Simulation summary

Q: What does r2SCAN+rVV10 give for Ba3Ge2N2 in P21/m?
A: The width of the hyperbolic range of photon energy is 0.60 eV, the chroma C* is 3, the lightness L* is 64, the redness a* is -1, the yellowness b* is 3 and the least plasma energy over polarisations is 0.41 eV.

Task: estimate the r²SCAN result for Cu2ZrIn in Fm-3m.
Answer: width of the hyperbolic range of photon energy 0.00 eV, chroma C* 9, lightness L* 71, redness a* 9, yellowness b* 1 and least plasma energy over polarisations 5.22 eV

Task: estimate the r²SCAN result for Ni5Si in Cmmm.
Answer: width of the hyperbolic range of photon energy 0.00 eV, chroma C* 1, lightness L* 84, redness a* 0.00, yellowness b* 1 and least plasma energy over polarisations 4.45 eV

Task: estimate the r2SCAN+rVV10 result for SrBiSb in P2_1/m.
Answer: width of the hyperbolic range of photon energy 0.00 eV, chroma C* 4, lightness L* 78, redness a* 2, yellowness b* 4 and least plasma energy over polarisations 0.88 eV